| Compound | Space group | Case | Functional | Remark | Result |
|---|---|---|---|---|---|
| SrCaPBr | R3m | - | mBEEF | - | mean electron effective mass 0.53 electron masses |
| MgAl2Se3S | Cm | - | r2SCAN+D3(BJ)-ATM | - | static dielectric constant 7 |
| rhombohedral Mg2AlB6 | R-3m | - | HSE06 hybrid DFT | - | calculated band gap 0.0 eV |
| tetragonal LiCuInAlSe4 | I-4 | - | HISS | - | bulk modulus 51 GPa |
| orthorhombic PbTi2O5 | Pmmn | - | DFT-LDA | - | calculated smallest direct gap 2.516 eV |
| TaPt2 | Cmcm | - | HSE06 hybrid DFT | - | formation energy -0.9 eV per atom |
| trigonal InAl3SbAs3 | P3m1 | -1.5% biaxial strain in the (10-10) plane | HSE06 hybrid DFT | - | lowest optical phonon at the zone centre (negative if imaginary) 38.40 cm⁻¹ |
| rhombohedral BaPdCdGa | R3m | -2% uniaxial strain along [0001] | r2SCAN+SOC | - | density of states within about 0.2 eV of the Fermi level 0.580 states/eV per atom; mean Fermi velocity 4.943 10⁵ m/s; energy relative to the unstrained cell 1.484 meV/atom; uniaxial stress, positive in tension -0.873 GPa |
| Ta2HfAsP2 | Amm2 | - | r2SCAN meta-GGA | - | density of states within about 0.2 eV of the Fermi level 0.591 states/eV per atom; Drude plasma energy (mean over directions) 3.176 eV; resistivity times mean free path, ρλ (mean over directions) 17.76 10⁻¹⁶ Ω m² |
| orthorhombic Si2Ge3C | Imm2 | - | SevenNet-l3i5 (machine-learned potential) | doubtful: it relaxed to a cell whose proportions differ from the given one's by over 8% | volume 18 Å³ per atom |
| rhombohedral Lu2AsBi | R-3m | - | MS-PBEl | - | density of states within about 0.2 eV of the Fermi level 0.178 states/eV per atom; mean Fermi velocity 7.241 10⁵ m/s |
| Y3GaN | Pm-3m | - | HISS | - | volume 21 Å³ per atom |
| NiAs-type magnesium selenide | - | +3% biaxial strain in the (0001) plane | GGA-PBEsol | - | energy relative to the unstrained cell 14.38 meV/atom; mean in-plane stress, positive in tension 3.991 GPa |
| tetragonal Al2GeSe | I-42d | +3% biaxial strain in the (001) plane, other dimensions held | SevenNet-0 (machine-learned potential) | - | energy relative to the unstrained cell 13.11 meV/atom; mean in-plane stress, positive in tension 2.639 GPa |
| orthorhombic WPd2 | Immm | +3% biaxial strain in the (001) plane | PET-MAD-S 1.6 (machine-learned potential) | - | energy relative to the unstrained cell 36.81 meV/atom; mean in-plane stress, positive in tension 12.52 GPa |
| rhombohedral Al4TeSeS2 | R3m | - | HSE06+D3(BJ) | - | calculated band gap 1.0 eV |
| tetragonal Au4Ag | I4/mmm | - | r2SCAN+D4+SOC | - | density of states within about 0.2 eV of the Fermi level 0.303 states/eV per atom |
| Na2HgSiS3Te | Cm | - | MACE-MPA-0 (machine-learned potential) | - | volume 27 Å³ per atom |
| Ga3N2P | I-4m2 | - | N12 | - | formation energy -0.3 eV per atom |
| tetragonal YTiCu | P4/nmm | - | MACE-MPA-0 (machine-learned potential) | - | elastic constant C44 27.17 GPa; Poisson's ratio (Hill average) 0.368; longitudinal speed of sound in a polycrystal 4.108 km/s; transverse speed of sound in a polycrystal 1.878 km/s; elastic Debye temperature 228.9 K |
| hexagonal niobium monosulfide (NbS) | P-6m2 | - | PBEsol+DMFT | - | largest lasting moment of a d shell in the paramagnet 0.110 μB; largest instantaneous moment of a d shell 1.713 μB; mass enhancement of the quasiparticles 1.114 |
| SrZrP2O8 | C2/m | - | r2SCAN meta-GGA | - | mean electronic relative permittivity 2.900; long-wavelength refractive index (mean over directions) 1.703 |
| CsRbSn2O3 | R-3m | -2.4% biaxial strain in the (10-10) plane | HSE06 hybrid DFT | - | calculated smallest direct gap 1.708 eV; energy relative to the unstrained cell 5.109 meV/atom; mean in-plane stress, positive in tension -1.396 GPa |
| tetragonal Mo2RuIr5Al4 | I4/mmm | +1.6% uniaxial strain along [100], other dimensions held | GGA-PBEsol | - | calculated band gap 0.0 eV |